Sc2V3O8 (Cmc21)
functional: r2SCAN
formation energy from the elements: -3.07 eV per atom

Ba3Sc(CO3)F7 (Pnma), nonmagnetic calculation
functional: HSE06+D3
formation energy from the elements: -3.61 eV per atom

Hf2HgN (P63/mmc)
functional: r2SCAN
formation energy from the elements: -1.10 eV per atom

rocksalt MnO
functional: r2SCAN
formation energy from the elements: -1.87 eV per atom
measured: formation enthalpy = -385 kJ/mol (cubic, 298 K)

Ti5VFe4 (R-3m)
functional: r2SCAN
formation energy from the elements: -0.16 eV per atom

Y2MgGa2 (P4/mbm)
functional: r2SCAN
formation energy from the elements: -0.64 eV per atom

Ba6PtCu (R-3)
functional: r2SCAN
formation energy from the elements: -0.27 eV per atom

palmierite-type Sr3V2O8
functional: PBE0
formation energy from the elements: -2.98 eV per atom